| formula | space group | system | method | remark | result |
|---|---|---|---|---|---|
| CuCrSnS$_4$ | Imma | - | PBEsol+U | - | largest spin moment on one atom 3.121 μB |
| BiSbSe$_3$ | - | freestanding sheet | MS2 | doubtful: it includes the strain energy of another functional's geometry | formation energy -0.3 eV per atom |
| ZrTiS$_4$ | P$\bar{3}$m1 | - | PBE+D3(BJ) | - | elastic constant C44 15.52 GPa; Poisson's ratio (Hill average) 0.199 |
| MnFe$_3$Ni$_4$ | P2/m | +0.75% isotropic strain within the (001) plane | AM05 | - | magnetic moment 1.5 μB per atom |
| zinc-blende SnC | F-43m | - | GW (G0W0@PBE) | - | theoretical band gap 1.2 eV |
| Ga$_5$As$_2$Sb$_3$ | R3m | -1% isotropic strain within the (0001) plane | GGA-PBEsol | - | strain normal to the (0001) plane 0.489 % |
| spinel CdCr2S4 | Fd-3m | - | GGA-PBEsol | - | bulk modulus 92 GPa |
| BaGd | Pm-3m | -1% biaxial strain in the (001) plane | LDA | - | magnetic moment 3.8 μB per atom |
| calcium magnesium oxide | Fd$\bar{3}$m | - | GGA-PBEsol | - | theoretical band gap 3.9 eV |
| InGa$_2$P$_3$ | I$\bar{4}$m2 | ε = -3.6% along [100], all other strain components zero | rev-vdW-DF2 | - | electron effective mass 0.08 electron masses |
| ThPt$_2$Si$_2$ | P4/nmm | -3% isotropic strain within the (001) plane | r²SCAN | - | theoretical band gap 0.0 eV |
| Sr$_3$Hg | Fm$\bar{3}$m | - | LDA+SOC | - | density of states within about 0.2 eV of the Fermi level 0.971 states/eV per atom; mean Fermi velocity 2.717 10⁵ m/s |